At the HSE06-D3(BJ)//r²SCAN+rVV10 with a ωB97M-V cluster correction level, the etch step (*O)2Si(OH)2 + HCOOH(g) → (*O)Si(OCHO)(OH)2 + *OH (HCOOH breaking the Si-O back bond; once the site has reacted with 1 H2O) on amorphous SiO₂ with a surface OH density of 4.1 nm⁻² (four-coordinate Si site, Si-O = 1.61/1.63/1.63/1.63 Å in the initial state, 1.63 Å bond dissociates, 1.45 nm² periodic cell) (remark: not checked against measurements; one patch of a glass that a learned potential made; one site of one small amorphous model; the surface is metastable, as it has a lower form) shows an adsorption energy before reaction (negative if bound) of -0.84 eV and a reaction energy (from the separated reactants to the product) of 0.02 eV.
At the rev-vdW-DF2//r²SCAN+rVV10 level, the etch step (*Si)SiI3 + HCl(g) → *SiH + SiI3Cl(g) (HCl breaking the last Si-Si back bond) on H-Si(111) surface with each top Si atom singly terminated (simulation cell of 1.15 nm²) (remark: not checked against measurements) shows an adsorption energy before reaction (negative if bound) of -0.24 eV, a reaction energy (from the separated reactants to the separated products) of -0.26 eV, a reaction energy (from the separated reactants to the adsorbed products, before desorption) of -0.67 eV and a desorption energy of the gaseous product of 0.41 eV.
At the rev-vdW-DF2//r²SCAN+rVV10 level, the reaction SiMe3Cl → SiMe3* + Cl* (dissociative adsorption) on TiN(100) surface, no adsorbates or surface termination groups (A = 1.16 nm² per surface cell) (remark: not checked against measurements; its electronic state is in doubt) shows an adsorption energy before reaction (negative if bound) of -0.57 eV.
At the HSE06-D3(BJ)//r²SCAN+rVV10 with a CCSD(T) cluster correction level, the reaction Si2H6(g) → SiH3* + SiH3* (dissociative adsorption; SiH3 goes to the Si atom and SiH3 to the Ga atom) at the two atoms of one dimer (bare Si and bare Ga) on otherwise H-covered Si(001)-2×1 (2.36 nm² cell) (remark: not checked against measurements) shows an adsorption energy before reaction (negative if bound) of -0.49 eV.
At the HSE06-D3(BJ)//r²SCAN+rVV10 level, the etch step (*N)2TiF2 + HF(g) → (*N)TiF3 + *NH (HF breaking the Ti-N back bond; once the site has reacted with 1 HF; Ti in place of the reacting Si atom; the site also has a dative bond to *NH2) on β-Si3N4(0001) with 6.0 NH2 and 6.0 NH per nm² (1.50 nm² cell) (remark: not checked against measurements; a lower adsorbed state, with the proton already passed, may exist) shows an adsorption energy before reaction (negative if bound) of -0.68 eV.
At the ωB97M-V//r²SCAN+rVV10 level, the ligand transfer F* + SiCl4 → Cl* + SiFCl3, which hands Cl to a top Hf atom (originally bonded to 5 F and 3 O) on fluorinated monoclinic HfO₂(1̄11) surface at a F coverage of 18.3 nm⁻² (surface area of 1.31 nm² per cell) (remark: not checked against measurements; the starting site has a lower form; the surface is metastable, as it has a lower form) shows an adsorption energy before reaction (negative if bound) of -0.50 eV, a reaction energy (from the separated reactants to the adsorbed products, before desorption) of -0.26 eV and a reaction energy (from the separated reactants to the separated products, in the surface's lowest form found) of -0.14 eV.
At the HSE06-D3(BJ)//r²SCAN+rVV10 level, the reaction PH3(g) → PH2* + H* (dissociative adsorption) at the two atoms of one dimer (bare Si and bare Si) on adsorbate-free Si(001)-2×1 with one Sn atom on the nearest crystallographically similar top site not bonded to the site (A = 2.36 nm² per surface cell) (remark: not checked against measurements; the adsorbed state is at another site) shows an adsorption energy before reaction (negative if bound) of -1.54 eV.
At the ωB97M-V//r²SCAN+rVV10 level, the reaction GeH4(g) + Cl* → H* + GeH3Cl(g) (exchange with a surface group; the two bonds swap partners) at a surface Ge atom next to Ge on Cl-passivated Si(001)-(2×1) (A = 2.36 nm² per surface cell) (remark: not checked against measurements) shows an adsorption energy before reaction (negative if bound) of -0.16 eV, a reaction energy (from the separated reactants to the separated products) of -0.03 eV, a reaction energy (from the separated reactants to the adsorbed products, before desorption) of -0.15 eV and a desorption energy of the gaseous product of 0.12 eV.